DFT results

[r²SCAN] Sr₁₅Fe₂Ti₈O₃₅ in C2/c: V/N = 13 Å³ per atom
[r²SCAN+rVV10] CsAgZrTe2S in Pnma: mass per unit volume = 5.60 g/cm3, energy above the convex hull of competing phases = 5 meV/atom, cohesive energy (E_coh) = 4.17 eV/atom
[r²SCAN+rVV10] IrAsTe(210) surface in P2₁3 (remark: may be polar): surface formation energy = 1.7 J m-2
[HSE06] BiO₂ in Pna2₁: theoretical bandgap energy = 2.3 eV [measured: BiO2 (monoclinic, C2/c): optical gap = 2.0 eV (powder, UV-Vis diffuse reflectance)]